Relaxed structures from a DFT study of these cases:
- an O vacancy with added 2 F near the interface of monoclinic HfO2(001) on amorphous SiO2
- an O vacancy near the interface of monoclinic HfO2(001) on amorphous SiO2

They can include metastable forms and reference structures, such as a clean host or a free molecule. Learned potentials proposed many of the starting structures, and made any amorphous part.

A periodic cell (F2Hf50O177Si39, charge -1, net moment 1 μB), relaxed in HSE06:
268
Lattice="11.4649 0 0 0.1224 11.5557 0 0 0 26.6217" pbc="T T T"
O 10.498 1.833 0.11
O 0.52 4.085 0.056
O 2.865 8.652 0.09
O 7.933 8.832 0.1
O 3.45 11.329 0.084
O 1.168 6.736 0.204
O 6.168 4.162 0.309
O 2.774 2.303 0.511
O 9.625 5.303 0.516
O 0.579 9.309 0.525
O 7.45 0.257 0.631
Hf 5.68 11.411 0.701
O 5.443 7.019 0.766
Hf 3.532 6.792 0.961
Hf 9.989 9.018 0.982
Hf 0.781 2.237 1.231
Hf 7.761 4.487 1.263
Hf 9.12 0.79 1.418
Hf 4.735 3.206 1.401
Hf 0.123 5.592 1.592
Hf 2.405 10.11 1.557
O 3.61 4.904 1.741
Hf 6.819 7.985 1.683
O 1.186 0.317 1.769
O 8.316 2.686 1.813
O 5.861 9.728 1.881
O 10.613 7.35 1.995
O 5.474 1.452 2.361
O 10.13 10.69 2.399
O 0.907 3.782 2.541
O 7.748 6.167 2.474
O 3.288 8.366 2.556
O 10.818 1.75 2.739
O 8.614 8.672 2.716
O 6.304 4.019 2.827
O 1.686 6.286 2.796
O 3.872 10.976 2.759
O 3.56 2.871 3.227
O 10.339 5.128 3.246
O 8.152 0.563 3.292
O 1.272 9.758 3.291
O 5.897 7.589 3.494
Hf 0.213 0.011 3.665
Hf 7.15 2.296 3.702
Hf 2.617 4.63 3.691
Hf 9.491 6.979 3.725
Hf 4.843 9.357 3.741
Hf 3.976 1.065 4.032
Hf 1.769 7.936 4.137
Hf 8.671 10.298 4.112
Hf 10.849 3.35 4.172
Hf 6.326 5.692 4.194
O 1.939 0.82 4.377
O 8.849 3.056 4.503
O 4.325 5.41 4.452
O 11.226 7.599 4.535
O 6.657 10.04 4.451
O 5.871 1.328 5.035
O 10.55 10.559 5.047
O 1.308 3.649 5.088
O 8.235 5.931 5.135
O 3.648 8.27 5.136
O 11.153 1.466 5.329
O 4.387 10.745 5.326
O 6.606 3.791 5.385
O 2.062 6.076 5.376
O 8.953 8.388 5.368
O 3.601 2.046 5.895
O 8.283 11.289 5.927
O 10.502 4.312 5.999
O 5.963 6.588 6.05
O 1.373 8.919 5.961
Hf 1.594 1.758 6.277
Hf 6.288 10.96 6.301
Hf 8.477 4.057 6.378
Hf 3.926 6.369 6.355
Hf 10.848 8.597 6.363
Hf 9.903 0.411 6.726
Hf 5.321 2.764 6.726
Hf 3.118 9.697 6.725
Hf 0.781 5.057 6.79
Hf 7.712 7.341 6.825
O 2.109 11.466 6.986
O 8.936 2.213 7.114
O 4.354 4.537 7.107
O 11.212 6.772 7.14
O 6.717 9.121 7.089
O 10.887 10.266 7.642
O 6.203 1.05 7.659
O 1.653 3.336 7.699
O 4.005 7.969 7.726
O 8.577 5.638 7.807
O 0.083 1.291 7.943
O 4.796 10.536 7.914
O 7.007 3.622 7.995
O 2.442 5.928 7.967
O 9.348 8.187 8.031
O 8.828 0.07 8.528
O 4.295 2.458 8.542
O 2.139 9.441 8.51
O 11.237 4.723 8.701
O 6.671 7.043 8.682
Hf 7.88 1.861 8.899
Hf 5.663 8.814 8.945
Hf 1.085 11.13 8.871
Hf 3.324 4.232 8.956
Hf 10.276 6.504 9.12
Hf 4.695 0.608 9.294
Hf 0.14 2.849 9.392
Hf 2.494 7.613 9.364
Hf 9.385 9.806 9.373
Hf 7.085 5.216 9.491
O 2.702 0.342 9.623
O 0.473 7.558 9.553
O 7.385 9.545 9.728
O 9.61 2.455 9.82
O 5.048 4.929 9.819
O 11.247 10.168 10.195
O 6.583 0.84 10.269
O 2.026 3.218 10.275
O 8.967 5.338 10.444
O 4.435 7.8 10.365
O 0.479 0.957 10.543
O 7.311 3.273 10.531
O 2.662 5.817 10.542
O 5.136 10.262 10.507
O 9.643 7.893 10.738
O 4.313 1.633 11.087
O 2.128 8.768 11.081
O 8.967 10.912 11.171
F 0.077 5.943 11.264
O 11.291 3.496 11.397
Hf 2.315 1.187 11.54
O 6.687 6.054 11.489
Hf 9.254 3.574 11.591
Hf 4.571 5.848 11.627
Hf 7.043 10.462 11.598
Hf 0.15 8.196 11.667
Hf 6.117 2.22 11.813
Hf 1.607 4.588 11.844
Hf 10.774 11.477 11.848
Hf 3.868 9.391 11.87
Hf 8.334 7.017 12.333
O 2.994 11.078 12.271
O 7.453 8.731 12.366
O 5.019 3.841 12.619
O 11.067 9.78 12.697
O 9.622 1.556 12.829
O 7.157 0.662 12.894
O 2.507 2.85 12.86
O 7.645 3.046 13.035
O 1.373 7.307 13.01
O 4.058 7.668 13.022
O 9.424 4.839 13.125
O 5.428 10.474 13.102
O 0.694 0.62 13.179
O 3.067 5.442 13.246
O 10.345 7.125 13.264
O 4.735 1.552 13.637
Si 8.235 1.667 13.647
Si 3.953 3.043 13.564
F 0.455 4.922 13.678
Si 2.739 6.977 13.714
Si 10.477 5.681 13.969
Si 5.013 0.013 14.251
O 8.005 6.812 14.355
O 1.658 9.846 14.361
Si 0.837 11.27 14.503
O 3.804 3.495 15.071
O 3.912 11.04 15.125
O 10.803 10.954 15.093
O 8.169 1.673 15.275
O 2.542 7.467 15.266
O 6.126 0.22 15.398
O 10.498 5.347 15.549
O 9.017 8.98 15.512
Si 1.688 8.809 15.614
O 1.501 0.457 15.743
Si 8.203 7.579 15.736
O 0.131 8.58 15.981
Si 10.382 9.67 15.996
Si 6.856 1.384 16.225
Si 2.88 11.171 16.34
O 5.956 2.738 16.408
O 6.774 7.866 16.413
Si 4.573 3.601 16.47
O 4.746 5.185 16.73
O 2.419 9.674 16.794
O 8.977 6.77 16.95
Si 10.244 5.793 17.088
O 10.183 10.193 17.501
O 3.419 0.395 17.58
O 3.538 3.038 17.566
O 0.102 6.543 17.628
O 7.175 0.801 17.701
O 4.575 7.723 17.661
Si 6.089 8.319 17.782
Si 4.184 6.164 17.898
O 6.33 9.902 17.889
O 2.606 6.01 18.127
O 10.019 4.607 18.211
Si 3.082 1.749 18.399
O 1.506 1.773 18.716
Si 7.029 11.101 18.715
Si 1.185 6.335 18.797
Si 10.06 10.558 19.048
O 4.971 5.651 19.215
O 6.658 7.68 19.175
O 10.777 0.344 19.347
O 8.472 10.726 19.372
O 3.971 1.761 19.73
Si 10.703 4.333 19.688
O 0.659 5.112 19.717
O 1.293 7.669 19.677
Si 0.378 1.447 19.831
O 10.737 9.387 19.947
O 5.944 11.404 19.87
O 10.974 2.786 20.021
Si 6.127 6.417 20.029
O 7.361 5.432 20.306
Si 0.71 8.896 20.517
O 1.824 10.082 20.462
Si 4.814 0.793 20.696
O 9.78 4.856 20.912
O 1.163 0.957 21.181
O 5.831 1.706 21.543
Si 8.314 5.013 21.54
O 5.439 6.81 21.452
O 3.793 11.535 21.545
Si 2.192 11.21 21.578
O 5.217 4.192 21.989
O 7.741 3.598 22.148
O 0.529 8.47 22.07
Si 6.243 3.003 22.387
Si 5.023 5.701 22.555
O 8.283 6.207 22.657
O 1.714 10.596 23.019
O 3.536 5.828 23.105
Si 0.735 9.332 23.42
O 6.002 5.854 23.831
O 6.062 2.49 23.918
O 10.767 9.826 23.949
Si 7.395 6.625 23.967
O 7.11 8.185 24.239
O 10.124 0.706 24.339
O 11.235 2.984 24.421
O 1.709 4.672 24.368
O 8.274 10.417 24.496
O 3.532 1.447 24.592
Si 3.214 5.184 24.568
O 1.322 8.413 24.605
O 10.713 5.5 24.756
Si 9.798 10.771 24.808
Si 4.807 2.444 24.915
O 4.145 3.904 24.933
Si 0.33 4.357 25.072
Si 11.093 1.612 25.214
O 8.155 6.04 25.27
Si 7.267 9.42 25.298
O 1.131 1.071 25.661
O 3.44 6.237 25.707
O 5.941 10.207 25.719
Si 9.685 6.219 25.77
Si 2.763 1.101 25.982
O 10.143 7.723 26.003
Si 1.367 8.22 26.204
O 5.208 1.84 26.379
O 9.966 10.762 26.42

A periodic cell (F2Hf50O177Si39, charge -2), relaxed in HSE06:
268
Lattice="11.4649 0 0 0.1224 11.5557 0 0 0 26.6217" pbc="T T T"
O 10.518 1.814 0.111
O 0.534 4.074 0.06
O 2.872 8.643 0.092
O 7.939 8.817 0.102
O 3.469 11.32 0.091
O 1.171 6.731 0.194
O 6.178 4.158 0.31
O 2.789 2.291 0.512
O 9.633 5.293 0.508
O 0.587 9.298 0.524
O 7.466 0.237 0.627
Hf 5.694 11.4 0.705
O 5.435 7.013 0.777
Hf 3.525 6.779 0.975
Hf 9.994 9.005 0.985
Hf 0.795 2.22 1.239
Hf 7.771 4.475 1.267
Hf 9.13 0.779 1.424
Hf 4.746 3.196 1.407
Hf 0.129 5.581 1.596
Hf 2.41 10.094 1.569
O 3.611 4.886 1.74
Hf 6.816 7.976 1.69
O 1.195 0.301 1.772
O 8.322 2.67 1.806
O 5.859 9.721 1.884
O 10.615 7.337 1.992
O 5.476 1.432 2.355
O 10.136 10.674 2.396
O 0.911 3.767 2.542
O 7.747 6.156 2.467
O 3.288 8.349 2.565
O 10.823 1.732 2.737
O 8.615 8.658 2.717
O 6.306 4 2.823
O 1.691 6.272 2.797
O 3.868 10.955 2.779
O 3.569 2.856 3.235
O 10.339 5.112 3.237
O 8.156 0.547 3.291
O 1.274 9.741 3.302
O 5.901 7.579 3.499
Hf 7.143 2.277 3.707
Hf 2.616 4.612 3.704
Hf 9.488 6.964 3.73
Hf 0.332 11.549 3.676
Hf 4.839 9.341 3.761
Hf 3.968 1.046 4.047
Hf 8.667 10.282 4.123
Hf 10.848 3.332 4.175
Hf 6.32 5.675 4.199
Hf 1.767 7.918 4.16
O 1.932 0.806 4.378
O 4.319 5.403 4.446
O 8.845 3.038 4.493
O 11.223 7.582 4.539
O 6.652 10.027 4.453
O 5.865 1.311 5.032
O 10.549 10.54 5.05
O 1.306 3.626 5.088
O 8.229 5.917 5.122
O 3.647 8.252 5.154
O 11.145 1.448 5.331
O 4.382 10.721 5.348
O 6.598 3.773 5.376
O 2.059 6.056 5.383
O 8.949 8.373 5.369
O 3.591 2.004 5.907
O 8.278 11.266 5.931
O 10.493 4.297 5.984
O 1.372 8.876 5.995
O 5.955 6.563 6.054
Hf 1.582 1.727 6.294
Hf 6.282 10.94 6.319
Hf 8.468 4.03 6.376
Hf 3.918 6.347 6.377
Hf 10.838 8.575 6.381
Hf 9.895 0.391 6.748
Hf 5.307 2.75 6.737
Hf 0.768 5.03 6.798
Hf 7.702 7.327 6.833
Hf 3.115 9.666 6.766
O 2.082 11.418 6.976
O 8.917 2.188 7.107
O 4.313 4.509 7.085
O 11.203 6.75 7.146
O 6.705 9.105 7.096
O 10.883 10.239 7.646
O 6.185 1.024 7.656
O 1.652 3.314 7.691
O 8.561 5.617 7.78
O 3.999 7.928 7.761
O 0.076 1.274 7.944
O 4.788 10.504 7.935
O 6.994 3.596 7.975
O 2.415 5.911 7.994
O 9.338 8.164 8.037
O 8.82 0.046 8.538
O 4.301 2.451 8.545
O 2.18 9.425 8.588
O 11.216 4.685 8.669
O 6.668 7.033 8.678
Hf 7.861 1.837 8.916
Hf 1.078 11.115 8.891
Hf 3.275 4.21 8.976
Hf 5.657 8.8 8.974
Hf 10.273 6.471 9.127
Hf 4.663 0.592 9.3
Hf 0.128 2.829 9.425
Hf 2.478 7.564 9.428
Hf 9.379 9.777 9.402
Hf 7.075 5.185 9.462
O 2.665 0.393 9.576
O 0.485 7.552 9.559
O 7.366 9.545 9.732
O 9.585 2.441 9.803
O 5.031 4.934 9.77
O 11.239 10.17 10.193
O 6.557 0.807 10.274
O 1.988 3.222 10.294
O 8.937 5.311 10.384
O 4.449 7.765 10.415
O 7.279 3.252 10.517
O 0.453 0.942 10.552
O 2.734 5.683 10.595
O 5.092 10.203 10.562
O 9.664 7.89 10.736
O 4.266 1.604 11.05
F 11.411 5.884 11.07
O 2.123 8.621 11.211
O 8.96 10.868 11.199
O 11.221 3.471 11.409
Hf 2.287 1.227 11.549
O 6.693 6.079 11.454
Hf 9.175 3.548 11.6
Hf 4.656 5.93 11.589
Hf 7.018 10.419 11.637
Hf 0.139 8.08 11.739
Hf 6.055 2.16 11.829
Hf 10.776 11.426 11.864
Hf 1.359 4.676 12.039
Hf 3.85 9.344 11.984
O 2.884 11.024 12.153
O 5.042 3.89 12.364
Hf 8.405 6.964 12.377
O 7.438 8.698 12.357
O 11.101 9.713 12.692
O 9.574 1.536 12.793
O 2.44 2.907 12.85
O 7.139 0.598 12.924
O 1.471 6.759 12.874
O 7.596 3.007 13.034
O 9.319 4.918 13.037
O 4.032 7.427 13.02
O 3.284 5.151 13.128
O 0.615 0.776 13.181
O 10.416 7.054 13.208
O 5.331 10.524 13.158
Si 3.857 3.475 13.442
O 4.774 1.703 13.519
Si 8.206 1.632 13.64
Si 10.759 5.444 13.728
Si 2.738 6.7 13.915
Si 4.958 0.206 14.203
O 7.944 6.885 14.325
O 1.565 10.181 14.369
Si 0.733 11.554 14.578
O 3.974 3.539 15.024
O 2.648 7.983 14.976
O 3.76 11.411 15.029
O 10.699 11.116 15.098
F 2.331 5.716 15.153
O 8.167 1.663 15.265
O 6.027 0.333 15.419
O 10.621 5.189 15.385
O 9.052 9.011 15.469
Si 1.705 9.101 15.554
Si 8.277 7.586 15.705
O 1.369 0.724 15.839
O 0.177 8.763 15.973
Si 10.368 9.773 15.976
Si 6.847 1.451 16.221
Si 2.821 11.447 16.313
Si 4.658 3.714 16.444
O 6.039 2.848 16.464
O 6.903 7.854 16.5
O 4.837 5.302 16.694
O 9.126 6.718 16.799
O 2.419 9.937 16.767
Si 10.375 5.708 16.888
O 0.208 6.501 17.446
O 10.119 10.251 17.494
O 3.441 0.596 17.552
O 3.603 3.212 17.564
O 7.195 0.863 17.69
O 4.643 7.813 17.655
Si 6.168 8.371 17.807
Si 4.242 6.251 17.867
O 6.428 9.95 17.883
O 10.109 4.593 18.1
O 2.675 6.114 18.129
Si 3.138 1.931 18.401
O 1.567 1.948 18.745
Si 1.204 6.39 18.692
Si 7.064 11.178 18.709
Si 10.075 10.664 19.032
O 5.004 5.718 19.194
O 6.681 7.759 19.238
O 10.847 0.434 19.253
O 8.502 10.868 19.413
Si 10.732 4.388 19.606
O 0.676 5.19 19.649
O 1.211 7.746 19.558
O 4.029 1.889 19.736
Si 0.417 1.536 19.804
O 5.934 11.458 19.831
O 10.996 2.855 20.029
Si 6.138 6.469 20.039
O 10.739 9.511 19.965
O 7.354 5.46 20.302
O 1.852 10.11 20.432
Si 0.709 8.95 20.471
Si 4.832 0.859 20.672
O 9.783 4.919 20.819
O 1.168 0.988 21.154
O 3.675 0.042 21.503
Si 8.34 5.04 21.502
O 5.439 6.827 21.467
Si 2.204 11.244 21.543
O 5.873 1.714 21.552
O 5.238 4.195 21.984
O 0.564 8.489 22.027
O 7.775 3.623 22.129
Si 6.279 3.02 22.384
Si 5.039 5.701 22.555
O 8.313 6.221 22.638
O 1.73 10.617 22.986
O 3.554 5.821 23.114
Si 0.76 9.342 23.387
O 6.031 5.845 23.822
O 6.094 2.509 23.919
O 10.786 9.823 23.919
Si 7.421 6.623 23.951
O 7.126 8.178 24.234
O 10.143 0.694 24.338
O 11.251 2.972 24.426
O 1.728 4.653 24.37
O 8.293 10.402 24.492
O 3.561 1.439 24.595
Si 3.23 5.174 24.575
O 1.34 8.432 24.591
O 10.736 5.491 24.756
Si 9.819 10.755 24.799
Si 4.836 2.441 24.915
O 4.164 3.897 24.936
Si 0.348 4.345 25.076
Si 11.114 1.597 25.216
O 8.179 6.03 25.25
Si 7.282 9.411 25.298
O 1.153 1.056 25.653
O 3.446 6.226 25.715
O 5.956 10.2 25.714
Si 9.702 6.21 25.765
Si 2.785 1.091 25.982
O 10.153 7.717 25.994
Si 1.376 8.217 26.193
O 5.232 1.835 26.379
O 9.986 10.74 26.41

A periodic cell (F2Hf50O177Si39, charge +1, net moment 1 μB), relaxed in HSE06:
268
Lattice="11.4649 0 0 0.1224 11.5557 0 0 0 26.6217" pbc="T T T"
O 10.487 1.834 0.106
O 0.532 4.076 0.053
O 2.878 8.641 0.098
O 7.936 8.839 0.113
O 3.441 11.312 0.105
O 1.194 6.723 0.225
O 6.122 4.141 0.304
O 2.772 2.284 0.518
O 0.586 9.291 0.53
O 7.45 0.252 0.627
O 9.637 5.278 0.553
Hf 5.683 11.401 0.66
O 5.465 6.997 0.76
Hf 3.552 6.775 0.918
Hf 9.988 9.01 0.972
Hf 0.773 2.227 1.219
Hf 7.727 4.49 1.236
Hf 9.116 0.792 1.406
Hf 4.699 3.187 1.382
Hf 0.121 5.582 1.588
Hf 2.396 10.093 1.563
Hf 6.812 7.998 1.677
O 1.174 0.304 1.786
O 8.287 2.688 1.807
O 3.582 4.901 1.75
O 5.825 9.727 1.88
O 10.611 7.346 2.006
O 5.452 1.45 2.364
O 10.117 10.69 2.409
O 0.892 3.771 2.543
O 7.737 6.164 2.47
O 3.268 8.347 2.574
O 10.802 1.746 2.737
O 8.603 8.672 2.718
O 6.284 4.026 2.82
O 1.644 6.274 2.846
O 3.835 10.96 2.801
O 3.533 2.858 3.235
O 8.135 0.561 3.291
O 10.334 5.127 3.266
O 1.256 9.745 3.317
O 5.884 7.586 3.496
Hf 7.121 2.289 3.672
Hf 2.6 4.62 3.684
Hf 9.479 6.971 3.707
Hf 4.817 9.344 3.743
Hf 0.316 11.552 3.654
Hf 3.951 1.055 4.026
Hf 10.829 3.342 4.149
Hf 1.751 7.925 4.144
Hf 8.65 10.297 4.097
Hf 6.308 5.689 4.167
O 1.914 0.81 4.402
O 8.824 3.053 4.498
O 4.304 5.407 4.463
O 6.633 10.042 4.457
O 11.205 7.612 4.552
O 5.842 1.319 5.04
O 1.282 3.631 5.1
O 8.207 5.925 5.13
O 10.528 10.541 5.064
O 3.627 8.257 5.165
O 11.123 1.456 5.334
O 6.573 3.783 5.383
O 2.043 6.059 5.411
O 8.918 8.382 5.366
O 4.357 10.722 5.362
O 3.572 2.03 5.918
O 8.261 11.286 5.935
O 10.477 4.304 5.998
O 1.361 8.889 6.032
O 5.942 6.587 6.053
Hf 1.567 1.741 6.268
Hf 8.453 4.056 6.341
Hf 3.916 6.362 6.342
Hf 10.819 8.608 6.347
Hf 6.265 10.966 6.29
Hf 9.877 0.422 6.706
Hf 5.292 2.76 6.704
Hf 3.104 9.683 6.75
Hf 0.75 5.038 6.762
Hf 7.688 7.345 6.792
O 2.061 11.43 7.01
O 8.901 2.219 7.118
O 4.314 4.533 7.124
O 11.177 6.757 7.133
O 6.684 9.121 7.108
O 6.171 1.059 7.665
O 1.63 3.337 7.718
O 10.862 10.281 7.664
O 8.544 5.646 7.795
O 3.975 7.945 7.764
O 4.775 10.535 7.944
O 0.053 1.304 7.951
O 6.973 3.634 7.993
O 2.401 5.922 8.017
O 9.327 8.203 8.012
O 8.799 0.096 8.532
O 4.28 2.467 8.556
O 11.191 4.714 8.699
O 6.63 7.04 8.69
O 2.195 9.443 8.658
Hf 7.848 1.877 8.89
Hf 3.27 4.204 8.941
Hf 5.646 8.815 8.936
Hf 1.063 11.133 8.871
Hf 10.262 6.503 9.048
Hf 4.665 0.619 9.285
Hf 9.365 9.845 9.325
Hf 0.092 2.848 9.386
Hf 7.045 5.204 9.426
Hf 2.467 7.544 9.352
O 0.459 7.583 9.535
O 2.656 0.412 9.601
O 7.374 9.539 9.738
O 9.557 2.509 9.833
O 5.004 4.93 9.858
O 11.229 10.143 10.223
O 6.547 0.855 10.28
O 1.952 3.249 10.325
O 8.88 5.422 10.439
O 4.387 7.773 10.423
O 0.427 0.969 10.537
O 7.266 3.309 10.545
O 5.135 10.238 10.527
O 2.702 5.67 10.636
O 9.582 7.931 10.67
O 4.267 1.638 11.09
F 11.479 5.96 11.177
O 2.081 8.69 11.208
O 8.952 10.936 11.154
O 11.204 3.509 11.44
Hf 2.268 1.221 11.525
O 6.623 6.127 11.51
Hf 9.169 3.608 11.621
Hf 4.626 5.927 11.623
Hf 11.47 8.289 11.628
Hf 7.066 10.443 11.605
Hf 6.07 2.22 11.803
Hf 1.396 4.616 11.921
Hf 3.942 9.44 11.941
Hf 10.736 11.539 11.862
Hf 8.415 7.02 12.141
O 2.929 11.044 12.17
O 7.473 8.703 12.407
O 4.901 3.892 12.53
O 11.012 9.845 12.711
O 9.572 1.611 12.82
O 1.494 7.429 12.771
O 7.128 0.669 12.892
O 2.439 2.9 12.856
O 9.254 5.031 13.034
O 7.581 3.064 13.053
O 10.355 7.239 13.133
O 4.115 7.657 13.066
O 5.409 10.499 13.098
O 0.7 0.655 13.164
O 2.998 5.454 13.233
O 4.711 1.597 13.603
Si 3.893 3.086 13.551
F 0.248 5.143 13.614
Si 8.189 1.683 13.661
Si 2.756 6.989 13.691
Si 10.085 5.919 14.124
Si 5.011 0.064 14.249
O 1.617 9.865 14.343
Si 0.838 11.315 14.504
O 8.566 6.723 14.606
O 3.795 3.51 15.062
O 10.797 11.034 15.078
O 3.882 11.074 15.058
O 2.403 7.463 15.194
O 8.159 1.677 15.278
O 6.112 0.242 15.394
O 10.481 5.343 15.61
Si 1.651 8.848 15.616
O 1.512 0.472 15.745
O 9.017 9.114 15.676
Si 8.441 7.62 15.958
O 0.106 8.666 16.035
Si 10.408 9.815 16.081
Si 6.853 1.389 16.246
Si 2.904 11.189 16.327
O 5.947 2.736 16.396
Si 4.566 3.597 16.473
O 6.929 7.715 16.468
O 4.759 5.18 16.693
O 2.47 9.674 16.753
Si 10.425 5.801 17.176
O 9.269 6.933 17.179
O 3.479 0.399 17.544
O 3.539 3.029 17.568
O 0.386 6.442 17.56
O 10.319 10.419 17.552
O 7.187 0.795 17.703
O 4.699 7.698 17.657
Si 6.213 8.279 17.805
O 6.468 9.863 17.828
Si 4.333 6.136 17.932
O 10.155 4.667 18.329
O 2.793 5.99 18.31
Si 3.132 1.725 18.416
Si 7.081 11.077 18.712
O 1.566 1.696 18.764
Si 1.339 6.36 18.858
O 5.231 5.584 19.149
Si 10.122 10.643 19.127
O 6.767 7.703 19.224
O 8.521 10.747 19.388
O 10.791 0.421 19.543
O 1.374 7.764 19.624
O 4.056 1.73 19.719
Si 10.831 4.397 19.815
O 0.755 5.227 19.846
O 5.964 11.33 19.844
Si 0.471 1.478 19.942
O 10.797 9.421 19.947
O 11.15 2.86 20.117
Si 6.274 6.404 20.055
O 7.523 5.464 20.377
Si 0.776 8.945 20.516
O 1.875 10.145 20.488
Si 4.893 0.761 20.697
O 9.897 4.858 21.051
O 1.276 1.004 21.282
O 5.486 6.763 21.433
O 5.949 1.671 21.5
Si 8.414 5 21.638
Si 2.277 11.228 21.637
O 3.881 11.536 21.585
O 5.271 4.148 21.958
O 0.592 8.485 22.06
O 7.8 3.583 22.201
Si 6.3 2.969 22.377
Si 5.058 5.652 22.53
O 8.348 6.174 22.772
O 3.563 5.778 23.065
O 1.79 10.58 23.062
Si 0.786 9.326 23.425
O 6.011 5.803 23.828
O 6.049 2.446 23.898
Si 7.39 6.58 24.028
O 10.819 9.825 23.958
O 10.121 0.697 24.338
O 7.102 8.14 24.277
O 11.258 2.97 24.415
O 1.693 4.712 24.357
Si 3.219 5.166 24.533
O 8.302 10.373 24.485
O 3.517 1.408 24.59
O 1.338 8.38 24.611
O 10.678 5.468 24.774
Si 9.821 10.754 24.8
Si 4.792 2.412 24.89
O 4.117 3.866 24.916
Si 0.33 4.351 25.066
Si 11.09 1.604 25.209
Si 7.281 9.401 25.291
O 8.112 6.006 25.371
O 1.12 1.06 25.691
O 3.468 6.216 25.679
O 5.955 10.199 25.703
Si 9.669 6.187 25.801
Si 2.756 1.079 25.985
O 10.132 7.694 26.022
Si 1.381 8.204 26.206
O 5.193 1.815 26.365
O 9.974 10.753 26.42
